compound, symmetry, method, V/N [Å³/atom]
Ga4P3Sb, P-43m, GFN1-xTB (tight binding), 23.9
cubic Co₂GaGe, Fm3̄m, optB88-vdW, 12.2